According to Boltzmann equation in PET-MAD, on a structure that the potential relaxed and DFT didn't, FMg3N3Ti (R3m) (temperature: 300) has a share of the lattice thermal conductivity that is tunnelling between modes at 300 K by the Boltzmann equation in a learned potential of 11 %, a share of the heat-carrying phonons' scattering that is by four-phonon collisions at 300 K by the Boltzmann equation in a learned potential of 12 % and a free path beyond which half of the heat is carried at 300 K by the Boltzmann equation in a learned potential of 8.1 nm.
According to Boltzmann equation in PET-MAD, on a structure that the potential relaxed and DFT didn't, Ca3Mg2Au2As4 (P-3m1) (temperature: 300) has a share of the lattice thermal conductivity that is tunnelling between modes at 300 K by the Boltzmann equation in a learned potential of 8 %, a share of the heat-carrying phonons' scattering that is by four-phonon collisions at 300 K by the Boltzmann equation in a learned potential of 13 % and a free path beyond which half of the heat is carried at 300 K by the Boltzmann equation in a learned potential of 7.5 nm.